First-principles data

D019 Al3La | r2SCAN meta-GGA | field gradient Vzz (La): -0.49 ×10²¹ V/m² | field gradient's asymmetry (La): 0.00 | quadrupole coupling size (La): 2.42 MHz | highest NQR line (La): 0.518 MHz | field gradient Vzz (Al): -0.22 ×10²¹ V/m² | field gradient's asymmetry (Al): 0.43
SrRhPF (P4/nmm) | r2SCAN meta-GGA | field gradient Vzz (Sr): -1.10 ×10²¹ V/m² | field gradient's asymmetry (Sr): 0.00 | quadrupole coupling size (Sr): 8.11 MHz | highest NQR line (Sr): 1.35 MHz | field gradient Vzz (Rh): 1.19 ×10²¹ V/m² | field gradient's asymmetry (Rh): 0.00
Ti6MoBi2 (P-62m) | r2SCAN meta-GGA | field gradient Vzz (Mo): 6.37 ×10²¹ V/m² | field gradient's asymmetry (Mo): 0.00 | quadrupole coupling size (Mo): 3.39 MHz | highest NQR line (Mo): 1.02 MHz | field gradient Vzz (Bi): 15.1 ×10²¹ V/m² | field gradient's asymmetry (Bi): 0.00
VMo2Ir3 (Pmmm) | r2SCAN meta-GGA | field gradient Vzz (V): -1.51 ×10²¹ V/m² | field gradient's asymmetry (V): 0.91 | quadrupole coupling size (V): 1.90 MHz | highest NQR line (V): 0.370 MHz | field gradient Vzz (Mo): -0.94 ×10²¹ V/m² | field gradient's asymmetry (Mo): 0.76
PdRhMg2 (P4/mmm, tetragonal) | r2SCAN meta-GGA | field gradient Vzz (Mg): 0.15 ×10²¹ V/m² | field gradient's asymmetry (Mg): 0.00 | quadrupole coupling size (Mg): 0.730 MHz | highest NQR line (Mg): 0.219 MHz | field gradient Vzz (Rh): 1.75 ×10²¹ V/m² | field gradient's asymmetry (Rh): 0.00
C6H4CdNO5P (P21/c) | r2SCAN+rVV10 | field gradient Vzz (P): -1.45 ×10²¹ V/m² | field gradient's asymmetry (P): 0.96
Co3Mn2Ge (Cmmm, orthorhombic) | r2SCAN meta-GGA | field gradient Vzz (Ge): 2.20 ×10²¹ V/m² | field gradient's asymmetry (Ge): 0.37 | quadrupole coupling size (Ge): 10.4 MHz | highest NQR line (Ge): 1.71 MHz
Li2Ag2ZnF6 (C2/m) | r2SCAN meta-GGA | field gradient Vzz (Zn): 1.72 ×10²¹ V/m² | field gradient's asymmetry (Zn): 0.22 | quadrupole coupling size (Zn): 5.07 MHz | highest NQR line (Zn): 1.51 MHz